[DFT-r2SCAN] Cu3Zn (space group No. 139), Cu-site Ag (site 2 of 2), 1 out of 24: cell length a = 3.614 angstrom, c = 7.415 angstrom, avg. dopant–NN distance (12 neighbors) = 2.636 angstrom, volumetric strain based on volume per atom = 1.668 %
[r²SCAN+D3(BJ)] YHBrI (space group No. 187), Y-site Hf (site 2 of 2), 1 out of 8: substitution energy E_sub = 3.4 eV
[vdW-DF3-opt1] CdAl2Te4 (space group No. 111), Al-site Zn, 1 out of 8: substitution energy E_sub = 0.9 eV
[PET-OMAD-S (machine-learned potential)] NbW6Mo5 (space group Immm), (001) surface, 6.7 Å film: surface energy σ = 3.3 J/m²
[DFT-r2SCAN] MnAg8Cu2 (space group No. 12): D(E) averaged from about 0.4 eV below to about 0.4 eV above E_F = 0.292 states/eV per atom, electron spin polarization in an energy window around E_F = -9.30 %, maximum spin magnetic moment on a single atom = 4.413 μB
[DFT-PBEsol] Sc5Ag4In (space group No. 123), (110) face, 7.2 Å thick: E_vac − E_F = 3.7 eV
[DFT-r2SCAN] Hf4ZrCo5 (space group No. 123), (110) face, 8.8 Å thick: surface energy σ = 2.2 J/m²
[r²SCAN+D3(BJ)] BeSe (space group No. 129), Se-site I, 1 out of 16: substitution energy E_sub = 3.1 eV